Calculated properties

* In4Al2Sb3As3 [P-4m2]: r²SCAN crystal density 5.131 g/cm3, avg. NN distance r_NN 2.644 Å, a 4.378 Å, length of lattice vector c 18.63 Å, Al-site bond length averaged over the 4 nearest neighbours 2.607 Å
* CaBaTi2O6 [P4mm]: r²SCAN crystal density 5.019 g/cm3, a 3.912 Å, Ba-site bond length averaged over the 8 nearest neighbours 2.779 Å
* PbO2 [Fm-3m]: r²SCAN crystal density 10.49 g/cm3, avg. NN distance r_NN 2.308 Å, a 5.330 Å, shortest interatomic distance involving Pb 2.308 Å; vs measured: a = 5.349 Å (fluorite); PbO2 (β, P42/mnm): density = 9.375 g/cm³ (single crystal)
* MgSmPd4In2 [R-3m]: PBEsol crystal density 9.439 g/cm3, avg. NN distance r_NN 2.741 Å, a 4.586 Å, length of lattice vector c 24.05 Å, Sm-site bond length averaged over the 14 nearest neighbours 3.181 Å
* TiIr2Ni [I-4m2]: r²SCAN crystal density 15.04 g/cm3, avg. NN distance r_NN 2.636 Å, a 3.728 Å, length of lattice vector c 7.798 Å, Ir-site bond length averaged over the 12 nearest neighbours 2.677 Å
* Lu6Cu2ZnAg3 [I4mm]: PBEsol crystal density 10.66 g/cm3, avg. NN distance r_NN 2.950 Å, a 4.832 Å, length of lattice vector c 20.90 Å, mean first-shell distance at the Lu site 3.126 Å
* PtAu4Li4 [I4/mmm]: r²SCAN crystal density 12.18 g/cm3, avg. NN distance r_NN 2.699 Å, a 8.368 Å, length of lattice vector c 3.934 Å, Li-site bond length averaged over the 12 nearest neighbours 2.773 Å
* Y2Pt10Cd3Ga [Amm2]: r²SCAN crystal density 15.47 g/cm3, avg. NN distance r_NN 2.780 Å, a 5.860 Å, lattice constant b 5.864 Å, length of lattice vector c 15.84 Å, Cd-site bond length averaged over the 12 nearest neighbours 2.861 Å
* Hg2Mg4S2Te3Se [Cm]: r²SCAN crystal density 4.838 g/cm3, avg. NN distance r_NN 2.593 Å, a 22.61 Å, lattice constant b 4.368 Å, length of lattice vector c 7.550 Å, lattice parameter β (conventional cell) 109.4 °
* ZrCo6Sn4Si2 [P-6m2]: PBEsol crystal density 8.729 g/cm3, avg. NN distance r_NN 2.540 Å, a 5.126 Å, length of lattice vector c 8.156 Å, mean first-shell distance at the Sn site 2.609 Å
* Ba3SiI2 [Immm]: r²SCAN crystal density 4.360 g/cm3, avg. NN distance r_NN 3.376 Å, a 4.926 Å, lattice constant b 6.919 Å, length of lattice vector c 15.51 Å, I-site bond length averaged over the 6 nearest neighbours 3.662 Å
* TaZn3 [I4/mmm]: PBEsol crystal density 10.68 g/cm3, avg. NN distance r_NN 2.681 Å, a 3.908 Å, length of lattice vector c 15.36 Å, Zn-site bond length averaged over the 12 nearest neighbours 2.748 Å